r²SCAN run on an extra Tl atom in hydrogenated amorphous silicon carbonitride (SiCN:H) with 39% H, charge +1, mean over cells (remark: the glass is a bond-switching model) finished: Tl Bader charge, initial configuration of migration = 0.71 e, total magnetic moment in the initial state of migration = 0 Bohr magnetons, distance from Tl to its nearest atom at the start of migration = 2.65 angstrom, strain energy of the glass in the initial state of migration = 0.37 eV
r²SCAN run on InN (indium nitride) (P6₃mc), substitutional Tl on the In site at the (101̄0) IDB*, charge state 0 finished: Q_Bader(Tl), site nearest the fault plane = 1.13 e, distance between thallium and its closest atom, for Tl on the site nearest the fault plane = 2.221 angstrom, Bader charge on Tl in the bulk-like region far from the fault = 1.13 e, dNN(Tl) far from the fault = 2.242 angstrom, relaxation volume far from the fault = 3.8 Å³